- wurtzite gallium mononitride, Ni interstitial, +1 charge state, S = 1/2, symmetry close to Cs: hybrid DFT (HSE06) total spin-up minus spin-down population of the Ga atoms 0.00 electrons, total spin-up minus spin-down population of the N atoms 0.13 electrons, total spin-up minus spin-down population of the Ni atoms 0.87 electrons
- indium gallium zinc oxide (P2/m), Li atom occupying a Zn lattice site, Ga/Zn order: rows, net charge: 0, spin: 1/2, symmetry: ~C1: hybrid DFT (HSE06) total spin-up minus spin-down population of the Ga atoms -0.01 electrons, total spin-up minus spin-down population of the In atoms 0.00 electrons, total spin-up minus spin-down population of the Li atoms -0.01 electrons, total spin-up minus spin-down population of the O atoms 1.02 electrons, total spin-up minus spin-down population of the Zn atoms 0.00 electrons